PBE0-D3(BJ)/SMD//B3LYP-D4 run on cleavage of the Zn–S bond by aqueous OH⁻ in the Zn(OH)(H₂O)₂-SH cluster model of ZnS, 3 extra explicit H2O, [etchant] = 1 M, hydrolysis pathway (remark: this method missed its lab check; the metal has fewer neighbors than in many solids, so may react far more easily than its film; the metal may hold too few waters; ωB97M-V's barriers on metals are below measured ones) finished: ΔG‡(25 °C, largest rise from reactants or any earlier minimum) = 60.6 kJ/mol, log10(k_Eyring/s⁻¹) per bond at 25 °C with 1 mol/L etchant = 2.2
HISS run on alpha-quartz SiO₂, Zr_Si-Oᵢ complex, M_tot = 2 μ_B at q = +2, M_tot = 1 μ_B at q = +1 (remark: it has rearranged away from the named sites; one vibration describes it poorly; from an extrapolated curve; such barriers missed their lab check, and real ones can be far lower) finished: Marcus barrier for hole capture in charge state +1 = 0.09 eV
r²SCAN run on amorphous In-Ga-Zn-O (In:Ga:Zn = 10:1:1), O atom (bonded to 3 In and 1 Zn; 2.93 Å from the defect) at an O vacancy (charge 0; the missing O was bonded to 4 In; nearest metals In at 1.4 Å, In at 2.1 Å, In at 2.2 Å, In at 2.5 Å and In at 3.8 Å) (remark: such values missed their lab check; a learned potential made the glass; it may ionize in a larger cell) finished: ¹⁷O C_Q = 2.28 MHz, electric field gradient asymmetry parameter = 0.40
r²SCAN run on amorphous In-Ga-Zn-O (In:Ga:Zn = 1:3:2), O atom (bonded to 2 In and 1 Ga; to 2 In and 2 Ga without the defect; 3.89 Å from the defect) at an O vacancy holding one H (charge -1; as H on metal; the missing O was bonded to 2 Ga and 1 Zn; nearest metals Ga at 1.5 Å, Ga at 1.6 Å, Zn at 2.0 Å, Ga at 3.5 Å and Zn at 3.5 Å) (remark: not checked against measurements; a learned potential made the glass; metals trap two of the electrons, and in HSE06 such forms are almost never as stable as charge +1; without the cell's charged background, about 0.2 eV higher per unit of positive charge; with the core hole its sign may differ) finished: initial-state O 1s core-level shift (CLS) from the mean O binding energy in the defect-free film = -0.26 eV, initial-state ΔBE(O 1s) vs. the same atom without the defect = -0.04 eV
r2SCAN+rVV10 run on shorted FeCAP made of (001)-oriented Pca21 Hf₀.₅Zr₀.₅O₂ and (111)-oriented, nitrogen-terminated TiN electrodes, 8 cation planes thick, ordered alloy, rock-salt TiN strained to fit the film, abrupt single-domain model, polarization counted from cubic fluorite, with 1 O removed for each outermost cation at its top interface, polarized toward the top interface, planes counted from the interface that the polarization points away from (remark: not checked against measurements; an electrode reconstructed) finished: electronic density of states D(E_F) in cation layer 7 = 0.011 per eV per cation, electronic density of states D(E_F) in cation layer 8 = 0.11 per eV per cation
RPBE on rescaled r2SCAN geometries run on Ti (P63/mmc), free-standing 3.94 nm thick (0001) film, 17 atomic layers (remark: not checked against measurements) finished: energy per atom relative to the bulk crystal at 0 K = 0.100 eV per atom, excess energy per unit nominal surface area at 0 K = 1.79 J m⁻²
r2SCAN+rVV10 run on NH₂/NH-terminated β-Si₃N₄(0001) (6.0 and 6.0 nm⁻², respectively), reaction N-SiH2(NMe2)* + NH3 → N-SiH2(NH2)* + HNMe2 (co-reactant's ligand exchange; following N-H* + SiH2(NMe2)2 → N-SiH2(NMe2)* + HNMe2; the grafted Si is bonded to one NH of the surface), 1.50 nm² surface cell finished: ZPE correction to the activation energy relative to the adsorbed state = -0.04 eV, zero-point energy correction to the transition-state energy relative to the separated reactants = -0.02 eV, zero-point vibrational energy (ZPVE) correction to the adsorption energy prior to reaction = 0.03 eV, ΔE_ZPE of reaction, separated products minus separated reactants = 0.04 eV
r²SCAN run on amorphous In-Zn mixed oxide with a molar In-to-Zn ratio of 1:1, O atom (bonded to 4 Zn; 3.35 Å from the defect) at interstitial H (charge -1; as a hydroxyl; nearest metals Zn at 2.5 Å, Zn at 2.6 Å, Zn at 2.7 Å, In at 2.9 Å and Zn at 3.2 Å) (remark: not checked against measurements; a learned potential made the glass; it may ionize in a larger cell; metals trap two of the electrons, and in HSE06 such forms are almost never as stable as charge +1; without the cell's charged background, about 0.2 eV higher per unit of positive charge; with the core hole its sign may differ) finished: initial-state O 1s core-level shift (CLS) from the mean O binding energy in the defect-free film = 0.28 eV, initial-state ΔBE(O 1s) vs. the same atom without the defect = -0.12 eV